DFT results

formula  case  method  remark  result
P21/c monoclinic phase of ZrO2 with Si dopants on 6.25% of cation sites and Ce co-dopants on 6.25%  cell and ions relaxed to zero stress, single Zr28Si2Ce2O64 SQS cell  DFT (PBEsol)  not checked against measurements; the monoclinic phase is strongly distorted  shortest lattice parameter of the pseudocubic cell 5.144 Å; b_pc (a_pc ≤ b_pc ≤ c_pc) 5.152 Å; long-axis lattice parameter of the pseudocubic cell 5.375 Å
Pmn21-HfO2 (polar orthorhombic) as a freestanding (101) slab 6 cation layers thick  indexed on a 3.4 × 5.1 × 3.8 Å cell, with 1 × (OH⁻ added on the positive face and H⁺ added on the negative face) per 26 Å² cell, faces named by its polarization as cut  LDA on r2SCAN+rVV10 geometries  not checked against measurements; the film left that phase as it relaxed, and what it became depends on the search  surface excess energy per unit area relative to the parent crystal and gaseous H2O at 0 K, averaged over both sides 1.349 J m-2; E − E_ref (ref.: bulk monoclinic P21/c with isolated H2O at 0 K) 467.7 meV per cation
Si2H6 on amorphous SiO2 with 4.1 Si-CH3 groups/nm²  adsorbed without dissociation, 0.69/nm²  r2SCAN+rVV10  one small patch, and a learned potential made the glass  deformation energy of the surface 0.00 eV; ΔE_def of the adsorbate 0.01 eV; interaction energy between the deformed adsorbate and the deformed surface -0.42 eV; dispersion component of the adsorption energy from the nonlocal correlation functional -0.29 eV
orthorhombic Hf0.5Zr0.5O2(100) on amorphous SiO2  Hf atom (bonded to 7 O at 1.93 to 2.26 Å; 2.7 Å from the defect's centre; 1.3 Å into the orthorhombic Hf0.5Zr0.5O2 from the interface) at interstitial H (charge +1; 4.0 Å into the orthorhombic Hf0.5Zr0.5O2 from the interface) in a stack  PBEsol ΔSCF on HSE06 geometries  atoms' shifts narrowly missed their lab check; one small model of the interface; the alloy is an ordered stand-in; the frozen core made Hf's shifts 21% too large in test molecules  core-level Hf 4f binding-energy shift (relative to the mean line inside the orthorhombic Hf0.5Zr0.5O2 without the defect) 0.18 eV; initial-state part of the Hf 4f shift (relative to the mean line inside the orthorhombic Hf0.5Zr0.5O2 without the defect) 0.07 eV; Hf 4f core-level shift due to final-state effects, taking as reference the mean line inside the defect-free orthorhombic Hf0.5Zr0.5O2 film 0.11 eV